HISS run on a Si vacancy near the interface of pseudomorphic Si0.75Ge0.25 on Si(001), 2.0 Å into the Si from interface 1, at a site bonded to 4 Si (remark: one site in one model; shallow levels aren't counted; a nearby site is lower; a lower state of another sort isn't counted) finished: stable charge state at the VBM of Si0.75Ge0.25 = 1 e, equilibrium charge state with EF at the conduction band edge of Si0.75Ge0.25 = -2 e